Calculated properties

Calculations on Ta on Hf's site in monoclinic HfO2 (P21/c) (in its lowest form at each charge) with DFT-HSE06 (remark: the supercell may bias an open shell's anisotropy; not checked against measurements) yield a formation energy shift per percent of tensile biaxial (001) strain, q = -1, at E_F = E_V of -40 meV/% and a formation energy change per unit tensile strain under [100] uniaxial stress, q = -1, E_F at the valence band maximum of -52 meV/%.
With LAK on r²SCAN geometries, we obtain for an In atom (neighbours O at 2.08, 2.10, 2.13, 2.14 and 2.42 Å; nearest metal In at 3.16 Å; 3.72 Å from the defect) at interstitial H (charge +1; as a hydroxyl; nearest metals In at 2.6 Å, In at 2.6 Å, In at 3.0 Å, In at 3.1 Å and In at 3.2 Å) in amorphous In-Ga-Zn-O (In:Ga:Zn = 10:1:1) (remark: such values missed their lab check, which had only other elements; a learned potential made the glass; includes a lasting rearrangement of the glass) a C_Q(¹¹⁵In) of -248 MHz and an electric-field-gradient (EFG) asymmetry η of 0.68.
Calculations on heavily germanium-doped GaN (P63mc, 2.78% of the nitrogen replaced, 1.2×10²¹ dopant atoms/cm³) (periodic array of neutral dopants, at the undoped r2SCAN lattice, no spin-orbit coupling) with LAK on r²SCAN geometries (remark: not checked against measurements) yield a net magnetisation per impurity atom of 1 Bohr magnetons, a μ(Ge) of 0.29 Bohr magnetons and a magnetic moment on the neighbours of Ge of 0.15 Bohr magnetons.
With r²SCAN+rVV10, we obtain for Mo(CO)6 adsorbed on Si(110), with one H on each top Si atom (coverage 0.80 per nm², intact) an energy cost of deforming the surface to its adsorbed geometry of 0.00 eV, an adsorbate distortion energy of 0.00 eV, an adsorbate-surface interaction energy relative to the deformed fragments of -0.33 eV and a non-local dispersion part of the adsorption energy of -0.26 eV.
With scalar-relativistic r²SCAN, we obtain for the P–Sc pair (neutral atoms, isolated) (lowest electronic state found, classical scattering by the repulsive part of the potential, Sc striking P at rest, by laboratory energy) (remark: not checked against measurements) a S_n at 245 eV of 385 eV Å², a S_n at 735 eV of 676 eV Å², a S_n at 2451 eV of 994 eV Å² and a S_n at 7354 eV of 1310 eV Å².
Calculations on Al(N(CH3)2)3Cl adsorbed on Al-terminated γ-TiAl(110) with r²SCAN+rVV10//rev-vdW-DF2 (remark: the same calculation in rev-vdW-DF2 missed its lab check; the slab's lower magnetic state isn't used) yield a formation energy (reference states: Al(s), CH4(g), NH3(g), HCl(g), H2(g)) of 1.31 eV.
Calculations on an O atom (bonded to 1 In and 2 Ga; 2.92 Å from the defect) at an O vacancy (charge 0; the missing O was bonded to 1 In and 2 Ga; nearest metals Ga at 1.5 Å, Ga at 1.5 Å, In at 2.3 Å, Ga at 2.7 Å and Ga at 3.5 Å) in amorphous In-Ga-Zn-O (In:Ga:Zn = 2:3:1) with HSE06 on r²SCAN geometries (remark: such values missed their lab check; a learned potential made the glass) yield a ¹⁷O NMR quadrupolar coupling parameter C_Q of 5.78 MHz.
With rev-vdW-DF2//r²SCAN+rVV10, we obtain for the reaction HfCl4 → HfCl3* + Cl* on amorphous SiO2 with 4.1 Si-CH3 per nm² (1.45 nm² cell) (remark: r2SCAN+rVV10 missed its lab check on barriers; an unconfirmed saddle; may include the release of crowding strain; one patch of a glass that a learned potential made; the slab may have a lower form) a barrier height measured from the adsorbed state of 1.77 eV and an apparent activation energy relative to the separated reactants of 1.01 eV.
Calculations on titanium at the coincidence-site-lattice interface between iridium (111) and titanium-terminated TiN(111) (one solute atom per 1.02 nm², matched at 16:13 surface cells, rotated by 13.9°, TiN strained by 0.8% and 0.8%) with DFT-PBEsol (remark: not checked against measurements; an idealized interface, with no sites tried inside the TiN) yield a min E_seg vs. substitutional solute in bulk Ir (E_seg < 0: segregation favored) of 0.14 eV.
With DFT-PBEsol, we obtain for O atoms dispersed at random in the lattice interstices of Rh (metallic rhodium) (#225) (12.0 per 100 lattice sites) a root mean square deviation (RMSD) of atomic positions from the lattice sites of 0.21 angstrom, a largest principal strain against the perfect crystal at equal volume (in any cell, uncertain by up to 2 points) of 0.6 % and a mean number of rhodium neighbours around an interstitial of 4.
Calculations on Ru(10-11) slab with adsorbed cyclo[C(C(C)(CH2))CHCHC(CO)CHCH] with r²SCAN+rVV10//rev-vdW-DF2 (remark: the same calculation in rev-vdW-DF2 missed its lab check) yield a ΔE_f (vs. CH4(g), H2O(g), H2(g)) of 8.87 eV.
With DFT-r2SCAN, we obtain for S at the Σ5 (310)[001] symmetric tilt grain boundary in fcc Ag (substituting for Ag on the boundary plane, one solute atom per 1.07 nm²) (remark: this method missed its lab check) a solute segregation energy, referenced to a substitutional site in bulk Ag (negative values favour segregation) of -0.41 eV.
Calculations on one sodium atom on an unsupported 1T-phase ZrS2 monolayer with one sulfur vacancy on the upper side with r²SCAN+rVV10 (remark: this method missed its lab check; a site away from the opening is lower) yield a binding strength at the deepest site, measured from the isolated atom (positive if bound) of 2.43 eV, a formation energy at the most stable site, referenced to bulk Na of -1.30 eV and a ΔE at the most stable site, relative to an adatom on the defect-free sheet of 0.19 eV.
With LC-ωPBE-D3(BJ)/SMD//B3LYP-D4, we obtain for the Ge–H oxidation reaction between the germanium model cluster Ge(GeH3)F2-H and H2O2 in water (3 further explicit waters, etchant at 1 mol/L, multistep oxidation) (remark: this method missed its lab check; in ωB97M-V/SMD it lies below a neighboring minimum, so is no barrier from that side) a ΔG_TS1 vs. isolated reactants (Ge–O bond making plus 2 H transfers, T = 25 °C) of 48.5 kJ mol⁻¹.
Calculations on the aqueous oxidation of the Si-Si bond of Si(SiH3)F2-SiH3 (a cluster model of silicon) by ClO⁻ (3 further explicit waters, etchant at 1 mol/L, multistep oxidation) with PBE0-D3(BJ)/SMD//B3LYP-D4 (remark: this method missed its lab check; no saddle was found, so a constrained structure stands in for it) yield a relative Gibbs energy of TS1 (Si-O formation, 25 °C, separated reactants taken as zero) of 39.4 kJ mol⁻¹.
With DFT-r2SCAN, we obtain for the (107)[010] symmetric tilt grain boundary in C11b WSi2 (remark: not checked against measurements) a separation work of 3.17 J m⁻².
Calculations on the reaction [Al(OH)3–NH2]⁻(aq) + OH⁻(aq) (Al–N cleavage, cluster model of AlN in base) (3 further explicit waters, etchant at 1 mol/L, hydrolysis) with r²SCAN-D4/SMD//B3LYP-D4 (remark: this method missed its lab check; the change with temperature is unreliable; continuum solvation is poor at so high a charge; the metal has fewer neighbors than in many solids, so may react far more easily than its film; the metal may hold too few waters; ωB97M-V's barriers on metals are below measured ones) yield a per-bond log10 TST rate (rate in s⁻¹) for 1 M etchant at T = 80 °C of 11.7.
With DFT-r2SCAN, we obtain for oxygen-deficient m-Hf0.75Zr0.25O2, S.G. P21/c, 3.12% of the oxygen sublattice vacant without charge compensation (stress-free, one quasi-random Hf24Zr8O62 cell) (remark: not checked against measurements) a relative energy (polar Pca2_1 phase = 0) of -49.4 meV per formula unit.
With rev-vdW-DF2, we obtain for an ordered monolayer of the sulfonic acid C4H10O3S (R-SO3H → RSO3* + H*, R = butyl, H* on a surface anion) on clean monoclinic WO3(001) (1.84 molecules per nm², 1 per cell) (remark: protons moved, so the layer isn't quite the equation's product) a number of gauche defects in the chains of 0 per cell, a mean number of surface anchoring bonds of 1 per molecule and a length of the bond between the molecule's oxygen atom and the surface tungsten atom of 2.27 angstrom.
Calculations on the gas-phase dissociative ionization e⁻ + SiBr(OMe) → Si(OMe) + Br⁺ + 2 e⁻ with ωB97M-V//ωB97X-D3(BJ) (remark: not checked against measurements) yield a thermodynamic threshold (T = 0 K) of 15.68 eV.
Calculations on gaseous WHF (name: fluorohydridotungsten) with binary-encounter-Bethe (BEB) theory on Hartree-Fock orbitals with an ωB97M-V threshold (remark: not checked against measurements; Hartree-Fock's electronic state may differ from DFT's) yield an electron-impact TICS at 70 eV of 6.66 Å², an electron-impact TICS at 100 eV of 6.54 Å², an electron-impact TICS at 200 eV of 5.35 Å², an electron-impact TICS at 500 eV of 3.25 Å² and an electron-impact TICS at 1000 eV of 2.00 Å².
Calculations on the reaction butanal → C4H7O* + H* (by C-H scission) on bare TiSi2 (C54) (001) (1.57 nm² cell, gas at 10 Pa) with transition-state theory on rev-vdW-DF2//r²SCAN+rVV10 (remark: this method missed its lab check on sticking probabilities; other bonds change too; the slab has a lower form) yield a common logarithm of the rate coefficient for the reverse process (per second) at 250 °C of 9.4 and a log10 of the probability of reaction per gas-surface collision at 250 °C of 0.0.
With r²SCAN+rVV10, we obtain for a polar o-phase (Pca21) Hf0.5Zr0.5O2 (011) film with 8 layers of metal ions and vacuum on both sides (polar axis c, Hf and Zr in alternate planes, with 3 HF taken up on each face per 37 Å² cell) (remark: not checked against measurements) an interplanar spacing of cation planes 7 and 8, indexed from the surface the polarization points toward of 1.745 angstrom.
Calculations on the etch reaction GaF3(s) + 2 HI(g) → GaFI2(g) + 2 HF(g) of bulk GaF3 crystal (R-3c) with ωB97M-V//r²SCAN+rVV10 (remark: only r2SCAN+rVV10 has a lab check's verdict) yield a ΔE_rxn per atom removed (overall reaction) of 1.55 eV.
Calculations on a nearest-neighbor As(Si)–O(i) pair in 4H-carborundum (#186) (4H polytype, charge +1, on the Si site with 4 C at 1.88 to 1.89 Å and the C site with 4 Si at 1.88 to 1.90 Å, atom: C with 1 O at 1.38 Å, 2 Si at 1.85 to 1.89 Å and 1 As at 1.89 Å, 1.4 Å from the defect) with PBEsol ΔSCF on r²SCAN geometries (remark: such values missed their lab check) yield a C 1s core-level shift relative to the same site in the perfect crystal of 2.13 eV and a C 1s core-level binding energy shift relative to the average over C sites in the perfect crystal of 2.10 eV.
Calculations on the reaction Ru(EtCp)2 → C14H17Ru* + H* (by C-H scission, on the surface's metal atoms; Ru(EtCp)2 = bis(ethylcyclopentadienyl)ruthenium) at a full inhibitor layer of 1,3-dimethylimidazol-2-ylidene (bound by IMe → C5H7N2* + ½ H2; 3.4 per nm²) on bare TiN(100) surface (1.78 nm² cell) with rev-vdW-DF2//r²SCAN+rVV10 (remark: not checked against measurements; its electronic state is in doubt) yield a barrier height measured from the adsorbed state of 2.07 eV.
With scalar-relativistic r²SCAN, we obtain for an isolated pair of neutral Ag and Ba atoms (lowest electronic state found) a HOMO energy at 0.35 Å of -1.85 eV, a HOMO energy at 0.4 Å of -2.17 eV, a HOMO energy at 0.45 Å of -4.02 eV, a HOMO energy at 0.5 Å of -5.30 eV, a HOMO energy at 0.6 Å of -4.55 eV and a HOMO energy at 0.7 Å of -3.81 eV.
Calculations on the formation of SbH2Br and GaBrCl2(H2O) from Br2 and GaCl2(SbH2)(H2O) in aqueous solution (undissociated molecules at 1 mol/L in pure water, no explicit solvent) with ωB97M-V/C-PCM//B3LYP-D4 (remark: checked against only a few measurements) yield a Gibbs free energy of reaction at 25 °C of -229.4 kJ mol⁻¹.
With B3LYP-D4/C-PCM, we obtain for the second intermediate in the aqueous cleavage of the Ge-Ge bond of Ge(GeH3)F2-GeH3 (a cluster model of germanium) by F⁻ (3 further explicit waters, etchant at 1 mol/L, associative path; at this point: adduct) a r(Ge–Ge_leaving) of 2.492 angstrom, a new Ge–O bond length of 2.355 angstrom and an angle between the newly bound group and the leaving group at the reaction center of 86 degrees.
With CCSD(T)//ωB97X-D3(BJ), we obtain for CoF2⁺ formation from gas-phase CoF2Cl (e⁻ + CoF2Cl → CoF2⁺ + Cl + 2e⁻) (remark: not checked against measurements) a thermodynamic threshold (T = 0 K) of 13.17 eV.
With ωB97X-D3(BJ), we obtain for gaseous ZrCl(NMe2)2⁺ (singlet, cation of: chlorobis(dimethylamido)zirconium) a r(Zr-Cl) of 2.335 angstrom, a centre-to-ligand Zr–N distance of 1.959 angstrom, a chlorine–zirconium–nitrogen angle of 118 degrees and a N–Zr–N angle of 118 degrees.
Calculations on wurtzite GaN with Zn on 8.33% of the cation sites and Si on 8.33% of the cation sites ((0001) film at -2% biaxial strain, one quasi-random Ga40Zn4Si4N48 cell, single domain) with r²SCAN+rVV10 (remark: not checked against measurements) yield a piezoelectric stress constant e33 of 0.52 C/m2, a piezoelectric stress constant e31 of -0.65 C/m2, a piezoelectric stress constant e15 of -0.41 C/m2 and a substrate-clamped piezoelectric coefficient (e31,f) of -0.78 C/m2.